At the DSH level, a neutral Cr monovacancy (V$_{Cr}$) in cubic MgMnCr$_{4}$Se$_{8}$ (F$\bar{4}$3m, No. 216) (28-atom cell) shows a computed largest eigenvalue gap in the neighborhood of the Fermi level of 0.508 eV, a computed gap between the highest occupied and lowest unoccupied levels of 0.000 eV, a cell spin magnetic moment of 28 μB and a max. atomic spin moment m$_{s}$ of 4.581 μB.
According to DFT (r2SCAN), a neutral H interstitial (H$_{i}$) in tetragonal RhNiCu$_{6}$ (P4/mmm, No. 123) (32-atom cell) has a greatest distance moved by any host atom of 0.077 Å.
At the DFT (PBEsol) level, a substitutional Ga impurity at the Pb site (Ga$_{Pb}$) in orthorhombic lead tetraborate (Pmn2$_{1}$, No. 31) (1 in 4) shows a cell spin magnetic moment of 1 μB and a max. atomic spin moment m$_{s}$ of 0.259 μB.
According to DFT-LDA, a substitutional Sc impurity at the Ca site (Sc$_{Ca}$) in orthorhombic Ca$_{2}$MnNi$_{3}$As$_{4}$ (C222, No. 21) (1 in 6) has an electronic density of states near the Fermi level (within about 0.4 eV) of 0.479 states/eV per atom, a spin polarization near the Fermi level of -1.04 %, a cell spin magnetic moment of 10.91 μB and a max. atomic spin moment m$_{s}$ of 3.745 μB.
According to hybrid DFT (HSE06), a substitutional Br impurity at the O site (Br$_{O}$) in tetragonal zircon BVO (1 in 24) has a computed largest eigenvalue gap in the neighborhood of the Fermi level of 2.527 eV, a computed gap between the highest occupied and lowest unoccupied levels of 2.527 eV, a cell spin magnetic moment of 1 μB and a max. atomic spin moment m$_{s}$ of 0.725 μB.
At the HSEsol level, a neutral Y-on-Ca antisite (Y$_{Ca}$) in rhombohedral CaY$_{2}$Al$_{9}$ (R$\bar{3}$m, No. 166) (48-atom cell) shows an electronic density of states near the Fermi level (within about 0.4 eV) of 0.384 states/eV per atom.
At the hybrid DFT (HSE06) level, the (100) orthorhombic MgZn$_{2}$S$_{2}$Se surface (Imm2, No. 44) (3.9 Å film) shows a surface energy of 0.36 J/m2.
According to DFT (PBEsol), a neutral Pd monovacancy (V$_{Pd}$) in orthorhombic Y$_{7}$Pd$_{2}$Se$_{2}$ (Imm2, No. 44) (33-atom cell, from the pure elements) has a defect formation energy of 2.59 eV.
At the DFT (PBEsol) level, orthorhombic TaVSi (Pnma, No. 62) (remark: without LO-TO splitting) shows a top zone-centre optical mode of 474 cm^-1.
According to hybrid DFT (HSE06), a substitutional Na impurity at the Cs site (Na$_{Cs}$) in rhombohedral CsK$_{2}$Au$_{3}$Sb$_{2}$ (R$\bar{3}$m, No. 166) (1 in 4) (remark: doubtful: it includes the strain energy of another functional's geometry) has a substitutional energy of 0.73 eV.
At the hybrid DFT (HSE06) level, the (0001) surface of Cs2CeCl6 (P-3m1) (6.0 Å film) shows an IP of 7.92 eV.
At the r2SCAN+rVV10 level, a substitutional Sn impurity at the In site (Sn$_{In}$) (site 1 of 4) in rhombohedral ordered InSe$_{0.75}$S$_{0.25}$ (R3m, No. 160) (1 in 16) (remark: doubtful: it includes the strain energy of another functional's geometry) shows a substitutional energy of 1.50 eV.